PBE0-D3(BJ) run on gas-phase reaction WCl5(SMe2) → WCl5 + Me2S finished: length of the W-S bond to the dissociating ligand before dissociation = 2.607 Å, sum of Wiberg-Mayer bond orders to the leaving ligand = 0.43, relaxed force constant of the breaking bond = 81 N/m, net Bader charge on the leaving group in the reactant = 0.20 e, electronic dissociation energy to unrelaxed fragments = 161 kJ/mol